At the hybrid DFT (HSE06) level, Ca5Ga6O14 (Cmc21) shows a theoretical lowest direct bandgap of 4.91 eV.
According to DFT (r2SCAN), AgZn2InS4 (I-42m, no. 121) has a theoretical lowest direct bandgap of 1.52 eV.